First-principles data

crystal, method, remark, result
reaction Cu(P(CH3)3)(Cp)* → Cu(P(CH3)3)* + (Cp)* on Al/Cu-terminated θ-CuAl2(101), harmonic transition-state theory on optB88-vdW//rev-vdW-DF2, the same calculation in rev-vdW-DF2 missed its lab check on barriers; a bond is so stretched that an adsorbate may be little more than its pieces; the saddle has no imaginary mode on a rigid slab, decadic logarithm of the forward rate coefficient in s⁻¹ at 200 °C 11.7; decadic logarithm of the forward rate coefficient in s⁻¹ at 300 °C 11.8; decadic logarithm of the forward rate coefficient in s⁻¹ at 400 °C 11.9
the gas-phase addition WOCl4 + HCOOH → W(HCOO)(OH)Cl4, r2SCAN-D4//ωB97X-D3(BJ), not checked against measurements, activation enthalpy at 298 K relative to the separated reactants on the singlet surface 30.1 kJ mol⁻¹